Calculated properties

- tetragonal Ti$_2$WAl (space group P4/mmm): PET-OMat-S (machine-learned potential) shear modulus (Hill average) 70.51 GPa, Young's modulus (Hill average) 181.0 GPa, elastic constant C11 219.5 GPa, elastic constant C12 122.8 GPa, elastic constant C13 93.49 GPa, elastic constant C33 200.5 GPa
- Sc3BSn (space group Pm-3m): r²SCAN shear modulus (Hill average) 74.63 GPa, Young's modulus (Hill average) 174.4 GPa, elastic constant C11 206.3 GPa, elastic constant C12 28.39 GPa, elastic constant C44 66.36 GPa, Poisson's ratio (Hill average) 0.169
- rhombohedral In$_2$Al$_2$AsSb$_3$ (space group R3m): PBEsol shear modulus (Hill average) 25.36 GPa, Young's modulus (Hill average) 65.21 GPa, elastic constant C11 89.01 GPa, elastic constant C12 34.27 GPa, elastic constant C13 28.48 GPa, elastic constant C33 96.05 GPa
- monoclinic La$_4$Pt$_4$MgCd (space group C2/m): PET-MAD-S 1.6 (machine-learned potential) shear modulus (Hill average) 18.52 GPa, Young's modulus (Hill average) 51.23 GPa, highest zone-centre vibration of the computed cell 247.8 cm⁻¹, energy of mixing from La2Pt2Mg and La2Pt2Cd in the Immm structure -3.340 meV/atom, Poisson's ratio (Hill average) 0.383, longitudinal speed of sound in a polycrystal 3.093 km/s
- tetragonal AuCu$_2$VSe$_4$ (space group P$\bar{4}$2m): PET-MAD-S 1.6 (machine-learned potential) shear modulus (Hill average) 19.55 GPa, Young's modulus (Hill average) 49.71 GPa, elastic constant C11 72.40 GPa, elastic constant C12 21.09 GPa, elastic constant C13 15.26 GPa, elastic constant C33 78.57 GPa
- orthorhombic Mg$_2$Zn$_2$STe$_3$ (space group Pmm2): SevenNet-0 (machine-learned potential) shear modulus (Hill average) 14.62 GPa, Young's modulus (Hill average) 39.35 GPa, highest zone-centre vibration of the computed cell 329.7 cm⁻¹, energy of mixing from Mg4STe3 and Zn4STe3 in the Pmm2 structure 3.169 meV/atom, Poisson's ratio (Hill average) 0.346, longitudinal speed of sound in a polycrystal 3.820 km/s
- tetragonal Ba$_2$AgO$_4$ (space group I4/mmm): PBEsol shear modulus (Hill average) 47.59 GPa, Young's modulus (Hill average) 123.9 GPa, elastic constant C11 181.6 GPa, elastic constant C12 66.33 GPa, elastic constant C13 59.80 GPa, elastic constant C33 200.6 GPa
- hexagonal CaMgAl (space group P$\bar{6}$2m): PET-OMat-S (machine-learned potential) shear modulus (Hill average) 15.22 GPa, Young's modulus (Hill average) 39.98 GPa, elastic constant C11 55.39 GPa, elastic constant C12 25.30 GPa, elastic constant C13 33.50 GPa, elastic constant C33 35.15 GPa
- trigonal ScGa$_2$AlN$_4$ (space group P3m1): PET-OMat-S (machine-learned potential) shear modulus (Hill average) 74.47 GPa, Young's modulus (Hill average) 193.1 GPa, elastic constant C11 284.8 GPa, elastic constant C12 104.4 GPa, elastic constant C13 88.17 GPa, elastic constant C33 293.9 GPa
- rhombohedral In$_3$Ga$_3$AlSb$_7$ (space group R3m): SevenNet-l3i5 (machine-learned potential) shear modulus (Hill average) 14.91 GPa, Young's modulus (Hill average) 38.78 GPa, elastic constant C11 56.04 GPa, elastic constant C12 23.48 GPa, elastic constant C13 19.38 GPa, elastic constant C33 55.23 GPa
- Mg2HgCd3S3Te3 (space group P31m): SevenNet-l3i5 (machine-learned potential) shear modulus (Hill average) 13.90 GPa, Young's modulus (Hill average) 37.46 GPa, highest zone-centre vibration of the computed cell 312.7 cm⁻¹, energy of mixing from MgCdSTe and HgCdSTe in the P3m1 structure 1.002 meV/atom, Poisson's ratio (Hill average) 0.347, longitudinal speed of sound in a polycrystal 3.494 km/s
- triclinic Zr$_2$SnS$_5$Te (space group P1): rVV10 shear modulus (Hill average) 15.39 GPa, Young's modulus (Hill average) 39.68 GPa, Poisson's ratio (Hill average) 0.289
- rhombohedral Ti$_2$RhN (space group R$\bar{3}$m): PET-OMat-S (machine-learned potential) shear modulus (Hill average) 92.44 GPa, Young's modulus (Hill average) 240.8 GPa, elastic constant C11 366.7 GPa, elastic constant C12 111.2 GPa, elastic constant C13 110.6 GPa, elastic constant C33 439.7 GPa
- CsTaO3 (space group R-3): MACE-MPA-0 (machine-learned potential) shear modulus (Hill average) 27.60 GPa, Young's modulus (Hill average) 69.53 GPa, elastic constant C11 172.9 GPa, elastic constant C12 86.30 GPa, elastic constant C13 15.01 GPa, elastic constant C33 30.73 GPa
- TaNi2 (space group Immm): PET-OMAD-S (machine-learned potential) shear modulus (Hill average) 71.43 GPa, Young's modulus (Hill average) 192.8 GPa, Poisson's ratio (Hill average) 0.350, longitudinal speed of sound in a polycrystal 4.888 km/s, transverse speed of sound in a polycrystal 2.350 km/s, elastic Debye temperature 336.6 K
- tetragonal NbPdAl (space group I4mm): SevenNet-l3i5 (machine-learned potential) shear modulus (Hill average) 36.62 GPa, Young's modulus (Hill average) 102.5 GPa, elastic constant C11 184.8 GPa, elastic constant C12 157.7 GPa, elastic constant C13 155.8 GPa, elastic constant C33 222.3 GPa
- orthorhombic ZrV$_2$CN$_2$ (space group Imm2): PET-OMat-S (machine-learned potential) shear modulus (Hill average) 130.5 GPa, Young's modulus (Hill average) 333.8 GPa, Poisson's ratio (Hill average) 0.279, longitudinal speed of sound in a polycrystal 8.214 km/s, transverse speed of sound in a polycrystal 4.551 km/s, elastic Debye temperature 695.1 K
- tetragonal ZrHf$_2$NbN$_4$ (space group P4/mmm): SevenNet-0 (machine-learned potential) shear modulus (Hill average) 92.09 GPa, Young's modulus (Hill average) 249.6 GPa, elastic constant C11 415.7 GPa, elastic constant C12 278.4 GPa, elastic constant C13 175.0 GPa, elastic constant C33 498.8 GPa
- hexagonal KBC (space group P$\bar{6}$m2): r²SCAN shear modulus (Hill average) 103.0 GPa, Young's modulus (Hill average) 243.6 GPa, elastic constant C11 398.5 GPa, elastic constant C12 68.18 GPa, elastic constant C13 -2.12 GPa
- tetragonal Y$_3$Ru$_2$Au (space group P4/mmm): PET-OMAD-S (machine-learned potential) shear modulus (Hill average) 37.22 GPa, Young's modulus (Hill average) 99.54 GPa, elastic constant C11 173.9 GPa, elastic constant C12 59.33 GPa, elastic constant C13 79.73 GPa, elastic constant C33 134.4 GPa
- triclinic Ag$_2$LiInBr$_2$Cl$_4$ (space group P1): PBEsol shear modulus (Hill average) 6.73 GPa, Young's modulus (Hill average) 18.50 GPa, Poisson's ratio (Hill average) 0.373, longitudinal speed of sound in a polycrystal 2.771 km/s, transverse speed of sound in a polycrystal 1.245 km/s
- RuNiP (space group P-62m): MACE-MPA-0 (machine-learned potential) shear modulus (Hill average) 76.28 GPa, Young's modulus (Hill average) 206.4 GPa, elastic constant C11 337.4 GPa, elastic constant C12 196.9 GPa, elastic constant C13 181.7 GPa, elastic constant C33 314.7 GPa
- monoclinic SrP$_4$ (space group P2$_1$/c): PBEsol shear modulus (Hill average) 17.40 GPa, Young's modulus (Hill average) 46.29 GPa, Poisson's ratio (Hill average) 0.330, longitudinal speed of sound in a polycrystal 4.918 km/s, transverse speed of sound in a polycrystal 2.475 km/s, elastic Debye temperature 283.6 K
- BeCd4SSe4 (space group R3m): PET-OMat-S (machine-learned potential) shear modulus (Hill average) 16.48 GPa, Young's modulus (Hill average) 44.45 GPa, elastic constant C11 67.50 GPa, elastic constant C12 37.33 GPa, elastic constant C13 34.45 GPa, elastic constant C33 95.98 GPa